1. a shorted capacitor of wurtzite AlN (0001) on Pt(111) and under Ti-ended TiN(111), 8 cation planes thick, fcc Pt and rock-salt TiN strained to fit the film, abrupt single-domain model, polarized toward the top interface: r²SCAN+rVV10 (remark: not checked against measurements) bulk-averaged out-of-plane polar cation–anion offset Δz_bulk 0.59 angstrom
2. a shorted capacitor of wurtzite AlN (0001) between Pt(111) electrodes, 8 cation planes thick, fcc Pt strained to fit the film, abrupt single-domain model, with 1/3 H added for each outermost cation at its top interface, polarized away from the top interface: r²SCAN+rVV10 (remark: not checked against measurements) bulk-averaged out-of-plane polar cation–anion offset Δz_bulk 0.59 angstrom
3. a shorted capacitor of polar (Pca21) Hf0.5Zr0.5O2 (001) between Ta-ended TaN(111) electrodes, 8 cation planes thick, ordered alloy, rock-salt TaN strained to fit the film, abrupt single-domain model, polarization counted from cubic fluorite, with 1/2 O removed and 1/2 N added for each outermost cation at its top interface, polarized toward the top interface: r²SCAN+rVV10 (remark: not checked against measurements) bulk-averaged out-of-plane polar cation–anion offset Δz_bulk 0.29 angstrom
4. zero-bias junction of w-Al0.67Sc0.33N(0001) with Ti-terminated TiN(111) on both sides, 8 cation planes thick, ordered alloy with zigzag chains of the rarer cation, rock-salt TiN strained to fit the film, abrupt single-domain model, with 1/3 H added for each outermost cation at its top interface, polarized away from the top interface: r²SCAN+rVV10 (remark: not checked against measurements) bulk-averaged out-of-plane polar cation–anion offset Δz_bulk 0.50 angstrom